First-principles data

r²SCAN gives an O atom (neighbours Zn at 1.94 Å (which has 3 O), Zn at 2.06 Å (3 O), In at 2.20 Å (5 O), In at 2.21 Å (5 O); 2.78 Å from the defect) at an O vacancy (charge +2; the missing O was bonded to 1 In and 3 Zn; nearest metals In at 2.0 Å, Zn at 2.0 Å, Zn at 2.3 Å, Zn at 3.1 Å and Zn at 3.2 Å) in InGaZnO₄ (amorphous, low density, 4.75 g/cm³) (remark: not checked against measurements; a learned potential made the glass; without the cell's charged background, about 0.2 eV higher per unit of positive charge; with the core hole its sign may differ) an initial-state O 1s binding-energy shift (relative to its element's mean in the defect-free film) of 0.70 eV and an initial-state O 1s binding-energy shift (relative to the same atom without the defect) of 0.72 eV.
r2SCAN+rVV10 predicts that a W atom (bonded to 2 H and 10 C) of gaseous bis(cyclopentadienyl)dihydridotungsten (WCp2H2) (isolated molecule) has a bond length W-H of 1.69 Å, a shortest bond length W-C of 2.22 Å and a longest bond length W-C of 2.34 Å.
HSE06 predicts that the gold–oxygen complex (Au(Si)–Oᵢ) in Si (charge 0, spin 1/2, about Cs symmetry, nucleus: Si with 4 Si at 2.33 to 2.36 Å, 4.72 Å from the atom with the most spin, mean of 2 alike) (remark: the isotropic part lacks core polarization) has an isotropic ²⁹Si hyperfine coupling a of -9.97 MHz and an axial ²⁹Si hyperfine coupling b (A∥ = a + 2b) of -2.43 MHz.
r²SCAN gives He trapped at a vacancy of Ru in cubic RuAl (space group Pm3̄m) (He next to 8 Al and 6 Ru, including the vacancy's formation, He taken from He gas, removed Ru referred to the pure element) (remark: not checked against measurements) a solution energy (without zero-point energy) of 3.36 eV and a solution energy (with zero-point energy) of 3.44 eV.
HSE06 predicts that wurtzite AlN co-doped with Mg (8.33% of cation sites) and Hf (8.33% of cation sites) (stress-free, one quasi-random Al40Mg4Hf4N48 cell) has a longitudinal sound speed along c at open circuit of 9.13 km/s.
HSE06 on r2SCAN+rVV10 geometries predicts that a 7-layer stack of MoS2 in AbA BcB CaC AbA BcB CaC AbA stacking (sites lettered from the bottom, anions in capitals) (remark: not checked against measurements) has a share of the conduction band minimum on layer 4 from the bottom of 0.00 %, a share of the conduction band minimum on layer 5 from the bottom of 0.00 %, a share of the conduction band minimum on layer 6 from the bottom of 0.00 % and a share of the conduction band minimum on layer 7 from the bottom of 0.00 %.
r2SCAN-D4//ωB97X-D3(BJ) predicts that the reaction RhF₂(g) + e⁻ → RhF⁺(g) + F(g) + 2e⁻ (remark: not checked against measurements) has a thermochemical threshold energy at 0 K of 13.62 eV.
r2SCAN+rVV10 predicts that one H2O molecule in a-SiC:H with 42 at.% H (modeled as Si₄₀C₄₄H₆₀) (at one cell's bottleneck, in a ring of 9 Si and 9 C atoms, centred 1.56 Å from the nearest atom of the undisturbed glass, closest contact H to H 1.46 Å, at the transition state) (remark: the glass is a bond-switching model; a lower path may be missing) has a Bader charge of the molecule of -0.03 e, a longest bond length in the molecule of 0.979 Å, a largest displacement of an atom of the glass of 0.24 Å and a strain energy of the glass of 0.40 eV.
rev-vdW-DF2 gives CHNC on a ScSi(010) surface terminated by both Sc and Si atoms (indexed with c < a < b) (remark: the program warned about an electronic state) a shortest bond from adsorbate C to surface Sc of 2.22 Å, a shortest bond from adsorbate N to surface Sc of 2.36 Å, a longest C-N bond length within the adsorbate of 1.35 Å and a C-H bond length within the adsorbate of 1.11 Å.
transition-state theory on r2SCAN+rVV10 (no better than guessing on published processes) gives the initial uptake of HfCl4 after the inhibitor benzenethiol (100 Pa; a full layer wherever it stays) on clean W(110) vs. amorphous SiO₂ with 4.1 OH/nm² (precursor at 10 Pa) (remark: this method missed its lab check on sticking probabilities; first steps on ideal surfaces, not a film's selectivity; one patch of a glass that a learned potential made; the limits are for a further step that takes 1 s or no time; the slab has a lower form; this approach missed its lab check on selectivity; uptake on W(110) may be too high) a lower limit of log10 of the uptake rate on W(110) over that on SiO2 (150 °C) of -3.7, a lower limit of log10 of the uptake rate on W(110) over that on SiO2 (250 °C) of -6.4, a lower limit of log10 of the uptake rate on W(110) over that on SiO2 (350 °C) of -8.2, a upper limit of log10 of the uptake rate on W(110) over that on SiO2 (150 °C) of 0.0, a upper limit of log10 of the uptake rate on W(110) over that on SiO2 (250 °C) of 0.0 and a upper limit of log10 of the uptake rate on W(110) over that on SiO2 (350 °C) of 0.0.
HSE06 (partly with r2SCAN force constants) + T-matrix and Boltzmann transport predicts that B on Ge's site in diamond-cubic Ge (space group Fd-3m) (charge -1, no free-carrier scattering, 1e20 defects/cm³) (remark: the same calculation in r2SCAN missed its lab check on dopants that give free carriers; from a small supercell, whose images affect the defect strongly) has a mean phonon-defect scattering rate from the force-constant change alone (0.5 THz) of 0.0023 ns⁻¹, a mean phonon-defect scattering rate from the force-constant change alone (1 THz) of 0.044 ns⁻¹, a mean phonon-defect scattering rate from the force-constant change alone (1.5 THz) of 0.39 ns⁻¹, a mean phonon-defect scattering rate from the force-constant change alone (2 THz) of 5.3 ns⁻¹, a mean phonon-defect scattering rate from the force-constant change alone (3 THz) of 41 ns⁻¹ and a mean phonon-defect scattering rate from the force-constant change alone (4 THz) of 58 ns⁻¹.
r2SCAN-D4/SMD//B3LYP-D4 gives Si–O bond cleavage in Si(OSiH₃)F₂-OSiH₃ (a cluster model of SiO₂) by HF in aqueous solution (3 further explicit waters, etchant at 1 mol/L, associative path) (remark: this method missed its lab check; in ωB97M-V/SMD it lies below a neighboring minimum, so is no barrier from that side) a Gibbs energy of the second transition state relative to the separated reactants (H transfer, 25 °C) of 26.3 kJ/mol.